Computed values

TlNbF8 (Amm2) | DFT-PBEsol (remark: without LO-TO splitting) | highest zone-center phonon: 709 cm⁻¹
MnNi₂Pt (P4/mmm, #123) | PET-OMat-S (machine-learned potential) | volume: 12.6 Å³ per atom
TlCuO2 (P63/mmc), -1.5% biaxial strain in the (0001) plane | DFT (r2SCAN) | strain normal to the (0001) plane: 1.056 %
AlAs₅B₂Ga₂ (P1, #1) | DFT-PBEsol | volume: 18.8 Å³ per atom